Calculated properties

C1b MnPtSb by SevenNet-0 (machine-learned potential) (remark: without LO-TO splitting) => top zone-centre optical mode 168 cm⁻¹
PdMg2 (space group Fm-3m, cubic) by DFT (PBE) (remark: without LO-TO splitting) => top zone-centre optical mode 249 cm⁻¹